Compound & Symmetry & System & Theory & Remark & Result & expt. \\
\hline
Ta₄TiC₅ & R-3m & Hf incorporated on the Ta sublattice (HfTa) (site 2 of 2), 1 out of 16 & DFT (r2SCAN) & - & unit cell dimension a 3.146 Å; unit-cell parameter c 38.45 Å; mean distance between the dopant and its 6 nearest neighbours 2.260 Å; relative change in volume per atom 0.520 % & - \\
4H-Ag & - & (11-20) facet, 7.2 Å slab & hybrid DFT (HSE06) & - & calculated bandgap energy 0.00 eV & bulk Ag (Fm-3m): band gap 0 eV (a metal, no gap) \\
LiAl₃In₂S₄Se₄ & P-4 & - & DFT (r2SCAN) & - & V/N 24.4 A^3/atom & - \\
Pt13Ag3 & Amm2 & neutral Pt-on-Ag antisite (next to 2 Ag and 10 Pt), 32-atom cell, Pt-rich & GAM & doubtful: it includes the strain energy of another functional's geometry & defect formation energy 0.17 eV & - \\
Ir4Co5 & I4/mmm & (100) surface, 7.7 Å film & r2SCAN+rVV10 & - & surface energy 3.21 J m-2 & - \\
V₃Mn & Fm-3m & (110) facet, 6.1 Å slab & MVS & - & DOS near EF (about ±0.2 eV) 1.239 states/eV per atom & - \\
MgY₃N & R-3c & (10-10) facet, 7.9 Å slab & r2SCAN+D3(BJ) & - & workfunction 2.87 eV & - \\
TaMoCo₄Pt₂ & Amm2 & neutral antisite Pt on the Ta sublattice (PtTa), 32-site supercell & PBEsol+DMFT & - & maximum long-time d-shell magnetic moment in the paramagnetic phase 0.600 Bohr magnetons; maximum short-time (τ = 0) d-shell moment 1.795 Bohr magnetons & - \\
Ta3Nb2N5 & P-6m2 & neutral N interstitial, 40-atom cell & DFT (r2SCAN) & - & maximum host-atom displacement 0.652 Å & - \\
Sc₃Te₄ & Cmmm & vanadium incorporated on the Sc sublattice (site 1 of 2), 1 out of 12 & DFT (r2SCAN) & - & DOS near EF (about ±0.4 eV) 0.354 states/eV per atom; spin polarization near the Fermi level -0.32 %; total spin magnetic moment of the cell 2.712 Bohr magnetons; largest local spin magnetic moment μ_spin 2.653 Bohr magnetons & - \\
Zr2PdZn2 & P4/mbm & - & hybrid DFT (HSE06) & - & calculated bandgap energy 0.00 eV & - \\
ordered Mo₀.₅W₁.₅S₃ & Pm & - & SOGGA11 & - & DOS near EF (about ±0.4 eV) 0.357 states/eV per atom; E_mix (ref. Mo₂S₃ and W₂S₃, both P21/m) -8.541 meV per atom & - \\